reaction Ir(EtCp)(chd)* → Ir(EtCp)* + chd* on Ir(211) precovered with 7.7 NH per nm², 1.82 nm² cell, chd: 1,3-cyclohexadiene
functional: harmonic transition-state theory on optB88-vdW//rev-vdW-DF2
remark: the same calculation in rev-vdW-DF2 missed its lab check on clean surfaces' barriers; the barrier may be too high, as the path starts above the reactants' lowest state; may be too fast, as any rise to the separated fragments isn't counted
log10 of the reaction probability per collision from the gas (300 °C, if the layer doesn't block it): -0.6

elementary step H<sub>2</sub>O* → OH* + H* on the Ru(0001) surface precovered by 3.1 Me-amd nm⁻², 1.59 nm² cell, Me-amd: N,N'-dimethylacetamidinate
functional: harmonic transition-state theory on optB88-vdW//rev-vdW-DF2
remark: the same calculation in rev-vdW-DF2 missed its lab check on clean surfaces' barriers; any barrier to entering the layer is left out
log10 of the reaction probability per collision from the gas (300 °C, if the layer doesn't block it): -2.0

reaction Co(tmeda)Cl2* → CoCl2* + tmeda* on Si-terminated CoSi2(111) precovered with 6.1 I per nm², 1.49 nm² cell, tmeda: tetramethylethylenediamine
functional: harmonic transition-state theory on r2SCAN+rVV10//rev-vdW-DF2
remark: the same calculation in rev-vdW-DF2 missed its lab check on clean surfaces' barriers; the layer rearranges into a higher form than its reference, and a lower one may exist; the search may have missed a lower arrangement of the layer; getting through the layer probably has a higher barrier; may be too fast, as any rise to the separated fragments isn't counted
log10 of the reaction probability per collision from the gas (300 °C, if the layer doesn't block it): -6.2

the reaction HCOOH* → HCOO* + H* on Mo(110) precovered with 1.7 (CH3)3CN per nm², 1.75 nm² cell
functional: harmonic transition-state theory on optB88-vdW//rev-vdW-DF2
remark: the same calculation in rev-vdW-DF2 missed its lab check on clean surfaces' barriers; any barrier to entering the layer is left out; further bonds break past the saddle
log10 of the reaction probability per collision from the gas (300 °C, if the layer doesn't block it): 0.0

the reaction MoO2Cl2* → MoOCl2* + O* on Si-terminated tetragonal MoSi2(112) precovered with 4.8 Cl per nm², 1.24 nm² cell
functional: harmonic transition-state theory on optB88-vdW//rev-vdW-DF2
remark: the same calculation in rev-vdW-DF2 missed its lab check on clean surfaces' barriers; the saddle has no imaginary mode on a rigid slab; the surface itself rearranges; the layer rearranges into a higher form than its reference, and a lower one may exist; may be too fast, as any rise to the separated fragments isn't counted
log10 of the reaction probability per collision from the gas (300 °C, if the layer doesn't block it): 0.0

reaction RuCp2* → Ru(Cp)* + (Cp)* on Al-terminated RuAl(100) precovered with 16.1 H per nm², in-plane cell area 1.61 nm²
functional: harmonic transition-state theory on optB88-vdW//rev-vdW-DF2
remark: the same calculation in rev-vdW-DF2 missed its lab check on clean surfaces' barriers; any barrier to entering the layer is left out; the saddle is mainly another motion than the bond's breaking; may be too fast, as any rise to the separated fragments isn't counted
log10 of the reaction probability per collision from the gas (300 °C, if the layer doesn't block it): 0.0

reaction Cu(hfac)(vtms)* → Cu(vtms)* + hfac* on Al-terminated θ-CuAl2(001) precovered with 13.7 H per nm², 1.83 nm² cell, hfac: hexafluoroacetylacetonate, vtms: vinyltrimethylsilane, SiC5H12
functional: harmonic transition-state theory on RPBE//rev-vdW-DF2
remark: the surface itself rearranges; the layer rearranges into a higher form than its reference, and a lower one may exist; may include a further rebuilding of the surface; may be too fast, as any rise to the separated fragments isn't counted
log10 of the reaction probability per collision from the gas (300 °C, if the layer doesn't block it): -6.4

reaction Rh(acac)(cod)* → Rh(cyclo[CCH2CH2CHCHCH2CH2CH])(acac)* + H* on Rh(211) precovered with 11.2 B per nm², 1.78 nm² cell, acac: acetylacetonate, cod: 1,5-cyclooctadiene
functional: harmonic transition-state theory on RPBE//rev-vdW-DF2
remark: may be too fast, as any rise to the separated fragments isn't counted
log10 of the reaction probability per collision from the gas (300 °C): -16.4

reaction CH4* → CH3* + H* on Si-terminated C54-TiSi2(111) precovered with 10.3 CH3 per nm², in-plane cell area 1.36 nm²
functional: harmonic transition-state theory on RPBE//rev-vdW-DF2
remark: the layer has a lower arrangement that the search missed; the barrier may be too high, as the path starts above the reactants' lowest state; the surface itself rearranges; counts from the reactant's rearranged layer; the top may be too high, as its layer is in a higher form than the reactant's; may include a further rebuilding of the surface
log10 of the reaction probability per collision from the gas (300 °C, if the layer doesn't block it): -37.3

the reaction SiH2I2* → SiH2I* + I* on Si-terminated NbSi2(10-12) precovered with 9.1 Cl per nm², 1.53 nm² cell
functional: harmonic transition-state theory on optB88-vdW//rev-vdW-DF2
remark: the same calculation in rev-vdW-DF2 missed its lab check on clean surfaces' barriers; the layer has a lower arrangement that the search missed; the surface itself rearranges; counts from the reactant's rearranged layer; the top may be too high, as its layer is in a higher form than the reactant's; the search may have missed a lower arrangement of the layer; may include a further rebuilding of the surface
log10 of the reaction probability per collision from the gas (300 °C, if the layer doesn't block it): -25.3

the reaction MoBr4* → MoBr3* + Br* on Si-terminated Mo3Si(110) precovered with 8.9 Si per nm², 1.35 nm² cell
functional: harmonic transition-state theory on rev-vdW-DF2
remark: this method missed its lab check on clean surfaces' barriers; the saddle has no imaginary mode on a rigid slab; may be too fast, as any rise to the separated fragments isn't counted
log10 of the reaction probability per collision from the gas (300 °C): 0.0

formation of Al(CH<sub>3</sub>)<sub>2</sub>* and Cl* from Al(CH<sub>3</sub>)<sub>2</sub>Cl* on the Al/Ni-terminated NiAl(110) slab with PF<sub>3</sub> preadsorbed at a surface density of 3.2 nm⁻², in-plane cell area 0.94 nm²
functional: harmonic transition-state theory on RPBE//rev-vdW-DF2
remark: no saddle was found on the path; may be too fast, as any rise to the separated fragments isn't counted
log10 of the reaction probability per collision from the gas (300 °C, if the layer doesn't block it): -14.3